LAK ΔSCF on r²SCAN geometries run on amorphous oxide with a metal composition of In:Ga:Zn = 3:1:1, O atom (neighbours Ga at 1.82 Å (which has 4 O), Zn at 2.04 Å (4 O), In at 2.20 Å (6 O), In at 2.64 Å (5 O); 2.39 Å from the defect) at interstitial H (charge -1; as H on metal; nearest metals Zn at 1.9 Å, In at 1.9 Å, In at 2.1 Å, In at 3.1 Å and In at 3.2 Å) (remark: not checked against measurements; a learned potential made the glass; usually not the lowest form at this charge; includes a lasting rearrangement of the glass; without the cell's charged background, about 0.2 eV higher per unit of positive charge) finished: EB(O 1s) − ⟨EB(O 1s, defect-free film)⟩ = -0.47 eV
r²SCAN+rVV10//rev-vdW-DF2 run on the reaction Hf(NH3)F4* → Hf(NH2)(HF)F3* on Hf/N-terminated HfN(100) (remark: this method puts whole depositions too far uphill) finished: ΔE of reaction with adsorbates at infinite separation = 1.41 eV
HSE06 on r²SCAN geometries run on amorphous In-Zn-O with In:Zn = 1:3, O atom (bonded to 4 Zn; 3.91 Å from the defect) at interstitial H (charge +1; as a hydroxyl; nearest metals Zn at 2.3 Å, Zn at 2.4 Å, Zn at 2.5 Å, Zn at 2.8 Å and In at 3.3 Å) (remark: such values missed their lab check; a learned potential made the glass; includes a lasting rearrangement of the glass) finished: oxygen-17 quadrupolar coupling C_Q = 2.39 MHz
DD-PBE0 on HSE06 geometries run on diamond cubic Si, substitutional gold adjacent to a vanadium interstitial defect, S = 3/2 center, net charge -1, symmetry ~C3v (remark: sensitive to the k-mesh) finished: integrated spin density summed over all Au sites = -0.03 electrons, integrated spin density summed over all Si sites = 0.91 electrons, integrated spin density summed over all V sites = 2.13 electrons
optB88-vdW//rev-vdW-DF2 run on SiHCl₃* → SiHCl₂* + Cl* over Ni-terminated δ-Ni₂Si(100) (axes b < a < c) in the presence of 13.4 Si per nm², simulation cell of 1.05 nm² in the surface plane (remark: the same calculation in rev-vdW-DF2 missed its lab check on clean surfaces' barriers) finished: intrinsic activation energy of the surface step, from the adsorbed reactant = 0.54 eV, transition-state level on the energy profile, with the gas-phase reactant as zero = -0.04 eV
DD-PBE0 on r²SCAN geometries run on interstitial Ir in amorphous SnO₂, charge q = -1, EF − E_VBM = Eg/2, mean of the per-cell minimum-energy sites (remark: not checked against measurements; a learned potential made the glass; charge or spin leaves the guest in some cells; an electronic state is unsure) finished: dissolution energy with respect to a free Ir atom = -3.96 eV
HSE06 ΔSCF on r²SCAN+rVV10 geometries run on dehydrated amorphous SiO₂ with strained, exposed Si sites and 1.4 free OH/nm², N atom (bonded to 2 C and Si, and to Si of the surface) of intact adsorbed SiH(NMe2)3, adsorbate coverage of 0.69 per nm² (remark: not checked against measurements; one small patch, and a learned potential made the glass; the surface is metastable, as it has a lower form; at best metastable, as a reacted form is lower) finished: EB(N 1s) − EB(N 1s, N bonded to 2 C and Si in gas-phase SiH(NMe2)3) = 2.51 eV
HISS run on N_O near the a-HfO₂/a-InGaZn₄O₇ interface, 2.8 Å deep in the a-HfO₂ layer measured from interface 2, bonded to 3 Hf and 1 Zn (remark: one site in one model; a metastable level in HSE06; includes a wider rearrangement of the stack; the same calculation in HSE06 missed its lab check) finished: thermodynamic transition level ε(+3/+2) relative to the valence band maximum of amorphous InGaZn₄O₇ = 1.88 eV
r²SCAN run on diamond-cubic Ge, Si_Ge–Si_Ge, at the measured lattice, charge 0, atom: Ge with 1 Si at 2.41 Å and 3 Ge at 2.45 to 2.46 Å, 2.4 Å from the defect finished: ground-state q_Bader(Ge) = -0.09 e, shift in the QTAIM atomic charge of Ge from its value in the defect-free crystal = -0.09 e
PBE0-D3(BJ)/SMD//B3LYP-D4 run on aqueous-phase scission of the aluminum–nitrogen bond in AlCl₂(H₂O)-NH₂ (a molecular model for AlN) by H₃PO₄, extra explicit waters: 3, etchant: 1 M, path: new group binds to the metal first (remark: this method missed its lab check; the change with temperature is unreliable; the metal has fewer neighbors than in many solids, so may react far more easily than its film; the metal may hold too few waters; ωB97M-V's barriers on metals are below measured ones) finished: log10 of the Eyring rate constant per bond (s⁻¹) at 80 °C and 1 M etchant = 3.5, log10 of the Eyring rate constant per bond (s⁻¹) at 160 °C and 1 M etchant = 5.2
r²SCAN molecular dynamics run on monoclinic HfO₂(1̄11), starting from the bare surface, with 2 Cl put in place of O at 5.3 per nm², recoil ejection of HfCl2 from the surface, outward-normal kick to the whole HfCl₂ group incl. shared ligands, 4 Hf-O and 2 Cl-Hf bonds to the surface, Hf 5.73 Å below the highest atom, 1.31 nm² cell, 0 K, one trajectory, 19.99 eV recoil, departing fragment = kicked atoms plus ligands that stayed on them, minus any that broke away (remark: may be off, as the trajectory didn't conserve energy well) finished: normal kinetic energy of the departing fragment at 363.38 fs = 1.77 eV, normal kinetic energy of the departing fragment at 404.12 fs = 1.64 eV, normal kinetic energy of the departing fragment at 448.19 fs = 1.68 eV, normal kinetic energy of the departing fragment at 492.64 fs = 1.61 eV
DD-RSH-CAM run on tetragonal TiPbO₃ in P4mm, tetragonal, P_O defect, Wyckoff 2c, CN = 2 (Ti), d_avg = 1.97 Å (remark: a charge may not be stable; this method missed its lab check) finished: (+5/+6) thermodynamic transition level above the valence band edge = 2.02 eV, (+5/+6) thermodynamic transition level below the conduction band edge = 1.84 eV
HSE06 run on beta-Si₃N₄, Hf_Si–V_N, charge -2, spin 1/2, on the N site with 3 Si at a mean 1.74 Å, about Cs symmetry, nucleus: Si with 4 N at 1.71 to 1.75 Å, 5.2 Å from the atom with the most spin, mean of 2 alike finished: integrated spin magnetization in the atom's Voronoi volume = 0.002 electrons, site-projected net spin of s character (PAW sphere) = 0.001 electrons, p contribution to the site's PAW-sphere spin magnetisation = 0.001 electrons
PBEsol ΔSCF on r²SCAN+rVV10 geometries run on Ir(111) slab with a p(2×2) array of O adatoms in threefold fcc positions (¼ monolayer), surface O atom (bonded to 2 Ir, and to C of the adsorbate; 0.4 Å above the adsorbate-free surface's top heavy atom) beside intact adsorbed CpH, adsorbate coverage of 0.98 per nm² (remark: its lab check passed, but had no case like this; a bond of the surface opens) finished: binding energy of the O 1s photoemission line (zero at the Fermi level, calibrated using one measured line) = 530.70 eV
LAK on r²SCAN geometries run on amorphous oxide with a metal composition of In:Ga:Zn = 1:2:1, H atom (neighbours Ga at 1.59 Å (which has 4 O), Zn at 1.93 Å (3 O); nearest O at 2.69 and 2.77 Å) at an O vacancy holding one H (charge -1; as H on metal; the missing O was bonded to 1 In, 1 Ga and 1 Zn; nearest metals In at 1.6 Å, Zn at 1.9 Å, Ga at 2.1 Å, Ga at 3.1 Å and Ga at 3.3 Å) (remark: such values missed their lab check, which had only other elements; a learned potential made the glass; it may ionize in a larger cell; metals trap two of the electrons, and in HSE06 such forms are almost never as stable as charge +1; includes a lasting rearrangement of the glass) finished: C_Q(²H) = 0.076 MHz, asymmetry parameter of the nuclear quadrupole interaction = 0.17
r²SCAN+rVV10 on rev-vdW-DF2 geometries run on clean Ag(111), ordered monolayer of the carboxylic acid C12H22O2 (R-COOH → RCOO* + ½ H2, R = undec-10-enyl) (remark: this kind of calculation missed its lab check) finished: grafting density σ with minimum energy per molecule (σ = 3.97, 4.63 or 5.56) = 5.56 molecules/nm²
r²SCAN ΔSCF run on amorphous In-Zn-O with In:Zn = 1:1, In atom (neighbours O at 2.12, 2.15, 2.15, 2.17 and 2.19 Å; nearest metal Zn at 3.26 Å), melt-quench model no. 7, without defects (remark: not checked against measurements; a learned potential made the glass) finished: EB(In 3d) − ⟨EB(In 3d, defect-free film)⟩ = -0.16 eV
RPBE at r²SCAN's lattice run on CaF2 in Fm-3m, O on F's site next to a vacancy of F, charge -1, C2v symmetry, local vibrational mode: the highest of 3 finished: harmonic wavenumber ν̃ = 483 cm-1
r²SCAN+rVV10//rev-vdW-DF2 run on reaction Pt(MeCp)(CH3)3* + H* → Pt(CH3)3* + MeCpH* on Pt(111), MeCpH: 1-methylcyclopentadiene (remark: this method puts whole depositions too far uphill) finished: ΔE of reaction with adsorbates at infinite separation = -2.27 eV
PBEsol on r²SCAN+rVV10 geometries run on anatase-based superlattice with TiO₂ and SiO₂ layers parallel to the (100) plane, 2/2 superlattice, fully relaxed, space group P2/m, axes of the ideal anatase cell (remark: this method missed its lab check) finished: aa component of the electronic dielectric tensor = 4.26, optical dielectric constant along the b axis = 5.05, ε^∞_cc = 4.55
r²SCAN-D4/SMD//B3LYP-D4 run on aqueous-phase scission of the gallium–antimony bond in GaCl₂(H₂O)-SbH₂ (a molecular model for GaSb) by H₃PO₄, extra explicit waters: 3, etchant: 1 M, path: new group binds to the metal first (remark: this method missed its lab check; the change with temperature is unreliable; the metal has fewer neighbors than in many solids, so may react far more easily than its film; the metal may hold too few waters; ωB97M-V's barriers on metals are below measured ones) finished: log10 of the Eyring rate constant per bond (s⁻¹) at 80 °C and 1 M etchant = 1.1, log10 of the Eyring rate constant per bond (s⁻¹) at 160 °C and 1 M etchant = 2.7
binary-encounter-Bethe (BEB) theory on G0W0 levels//ωB97X-D3(BJ) run on gaseous MeOH, name: methanol (remark: not checked against measurements) finished: total electron-impact ionization cross section at 12 eV = 0.0574 Å², total electron-impact ionization cross section at 15 eV = 0.387 Å², total electron-impact ionization cross section at 20 eV = 1.38 Å², total electron-impact ionization cross section at 30 eV = 3.05 Å², total electron-impact ionization cross section at 50 eV = 4.62 Å², total electron-impact ionization cross section at 70 eV = 5.08 Å²
ωB97X-V run on product complex of the vapor-phase ligand redistribution WOF₄ + In(CH₃)₃ → WO(CH₃)F₃ + In(CH₃)₂F, calculated as a singlet finished: In–F separation for the bond created by the reaction = 2.16 Å, Mayer bond index of the In-F bond that the reaction creates = 0.34
r²SCAN run on amorphous oxide with a metal composition of In:Ga:Zn = 2:3:1, O atom (bonded to 1 In and 2 Ga; 3.34 Å from the defect) at an O vacancy holding one H (charge -1; as H on metal; the missing O was bonded to 2 In and 2 Ga; nearest metals In at 1.6 Å, In at 2.1 Å, Ga at 2.2 Å, Ga at 2.3 Å and Zn at 3.4 Å) (remark: not checked against measurements; a learned potential made the glass; metals trap two of the electrons, and in HSE06 such forms are almost never as stable as charge +1; without the cell's charged background, about 0.2 eV higher per unit of positive charge; with the core hole its sign may differ) finished: O 1s binding energy shift in the initial-state approximation, relative to the O mean in the pristine film = -0.06 eV, O 1s BE shift (initial state only, same atom, defective minus pristine) = 0.16 eV
PBE0-D3(BJ)/SMD//B3LYP-D4 run on oxidative attack of H₂SO₅ on the Si–Ge bond of the SiH₂(OH)–GeH₃ cluster model of SiGe in water, stepwise oxidation mechanism, with 3 additional explicit waters, etchant as a preformed complex at 1 M (remark: this method missed its lab check; the change with temperature is unreliable; a lower path may exist; ωB97M-V's barriers for Ge and SiGe are far above those from measured etch rates) finished: base-10 logarithm of the per-bond Eyring rate in s⁻¹ at 80 °C and a pre-associated etchant concentration of 1 mol L⁻¹ = 0.0, base-10 logarithm of the per-bond Eyring rate in s⁻¹ at 130 °C and a pre-associated etchant concentration of 1 mol L⁻¹ = 0.4
r²SCAN run on 4H-SiC, Mg_Si–Sc_Si, most stable geometry for each charge state (remark: the spin is unsure; not checked against measurements) finished: minimum principal component of the elastic dipole tensor, charge state -1, Fermi level at the valence band maximum (positive for expansion) = 19.5 eV, intermediate principal value of the elastic dipole tensor (positive = expansive) for charge state -1, Fermi level at the VBM = 22.3 eV, P_max(q = -1, EF = E_VBM), largest eigenvalue of the elastic dipole tensor (positive = expansion) = 28.5 eV
HSE06 run on ordered ZnSe₀.₂₅S₀.₇₅ in P4̄3m, cubic, Ti_Zn defect, ordered phase of the alloy (remark: this method missed its lab check) finished: max. stable charge state q = 2 e, lowest stable charge state q = 0.00 e
r²SCAN run on bixbyite Dy₂O₃, Pdᵢ defect (remark: the spin is unsure; a lower state may be missing; 4f moments left out) finished: number of unpaired spins in charge state +4 = 0.0, number of unpaired spins in charge state +3 = 1, number of unpaired spins in charge state +1 = 1, number of unpaired spins in charge state 0 = 0.0, number of unpaired spins in charge state -2 = 0.0, Pd local moment for q = +3 (PAW sphere) = 0.48 μB
HSE06 on r²SCAN geometries run on amorphous Ga-Zn-O with Ga:Zn = 1:1, O atom (bonded to 1 Ga and 2 Zn; 3.32 Å from the defect) at an O vacancy holding one H (charge -1; as H on metal; the missing O was bonded to 1 Ga and 3 Zn; nearest metals Ga at 1.8 Å, Zn at 2.6 Å, Zn at 2.6 Å, Zn at 2.7 Å and Ga at 2.8 Å) (remark: such values missed their lab check; a learned potential made the glass; metals trap two of the electrons; includes a lasting rearrangement of the glass) finished: oxygen-17 quadrupolar coupling C_Q = 5.06 MHz
LAK on r²SCAN geometries run on amorphous In-Ga-O with In:Ga = 2:1, In atom (with a share of the trapped electrons; neighbours O at 2.13, 2.16, 2.19, 2.35 and 2.37 Å; nearest metal In at 3.14 Å; 1.92 Å from the defect) at an O vacancy (charge 0; the missing O was bonded to 4 In; nearest metals In at 1.7 Å, In at 1.9 Å, In at 2.3 Å, In at 2.4 Å and Ga at 3.5 Å) (remark: such values missed their lab check, which had only other elements; a learned potential made the glass; it may ionize in a larger cell) finished: ¹¹⁵In NMR quadrupolar coupling parameter C_Q = 228 MHz, asymmetry parameter of the nuclear quadrupole interaction = 0.48
binary-encounter-Bethe (BEB) theory on G0W0 levels//ωB97X-D3(BJ) run on gaseous SiCl3(OH), name: trichloro(hydroxy)silane (remark: not checked against measurements) finished: total electron-impact ionization cross section at 15 eV = 1.31 Å², total electron-impact ionization cross section at 20 eV = 4.60 Å², total electron-impact ionization cross section at 30 eV = 9.29 Å², total electron-impact ionization cross section at 50 eV = 13.2 Å², total electron-impact ionization cross section at 70 eV = 14.1 Å², total electron-impact ionization cross section at 100 eV = 13.7 Å²
r²SCAN run on amorphous In-Ga-O with In:Ga = 1:5, O atom (neighbours Ga at 1.86 Å (which has 4 O), Ga at 1.98 Å (5 O), In at 2.17 Å (6 O); 2.86 Å from the defect) at an O vacancy with one H 3.0 Å away (charge 0; as H on metal; the missing O was bonded to 3 Ga; the metals nearest to the vacant site are Ga at 1.6 Å, Ga at 1.8 Å, Ga at 2.2 Å, Ga at 3.5 Å and Ga at 3.5 Å) (remark: not checked against measurements; a learned potential made the glass; this form is never the stable one in HSE06) finished: A_iso(¹⁷O) = -62.0 MHz, ¹⁷O HFC tensor principal value of least magnitude = -43.0 MHz, intermediate-magnitude ¹⁷O A-tensor principal component = -44.0 MHz, ¹⁷O hyperfine principal value (largest in magnitude) = -101 MHz